Computed values

## solid Fe(C5H7O3)3 (C5H7O3 has SMILES COC(=O)C=C(C)[O-]), molecular solid, space group: P-1, formula units per primitive cell: 2, packing: hypothetical, from the Al analog
rev-vdW-DF2 results
average iron–oxygen bond length: 2.019 Å
minimum intermolecular O–H distance: 2.42 Å
minimum intermolecular C–H distance: 2.86 Å
shortest C···C contact between neighboring molecules: 3.43 Å
minimum intermolecular Fe–C distance: 4.26 Å